Calculated properties

| crystal | space group | system | functional | remark | result |
|---|---|---|---|---|---|
| monoclinic Al<sub>4</sub>AgTi<sub>3</sub> | #10 | Va<sub>Ti</sub><sup>0</sup> defect (next to 8 Al and 4 Ti), 32-atom supercell | HSE06 | - | density of states within about 0.4 eV of the Fermi level 0.500 states/eV per atom |
| tetragonal Ga<sub>3</sub>NiRh<sub>2</sub> | #123 | Sn<sub>Ga</sub> defect (14-fold site), site fraction 1/12 | OFR2 | doubtful: it includes the strain energy of another functional's geometry | substitution energy 1.02 eV |
| Ni9In2Sb | P4/mmm | neutral In-on-Ni antisite (site 4 of 4), 48-atom cell, from the pure elements | SOGGA | doubtful: it includes the strain energy of another functional's geometry | formation energy 0.51 eV |
| monoclinic InPt<sub>4</sub> | #15 | - | optB88-vdW | - | density of states within about 0.4 eV of the Fermi level 0.629 states/eV per atom |
| orthorhombic Al<sub>4</sub>CoTi | #38 | Va<sub>Co</sub><sup>0</sup> defect, 36-atom supercell, referenced to the pure elements | PBEsol | - | formation energy 1.51 eV |
| WAl12 | Im-3 | Ti substituting for Al, 8.33% Ti | r2SCAN+SOC | - | density of states within about 0.4 eV of the Fermi level 0.454 states/eV per atom |
| orthorhombic MgLi<sub>2</sub>I<sub>4</sub> | #65 | I<sub>Mg</sub><sup>0</sup> defect, 42-atom supercell | r²SCAN | - | mean outward shift of the defect site's first shell of neighbours 0.360 Å; largest shift of a host atom 0.369 Å |
| tetragonal CuRhScSi<sub>2</sub> | #119 | (100)-oriented surface, 7.7 Å thick film | HSE06 | - | work function 4.19 eV |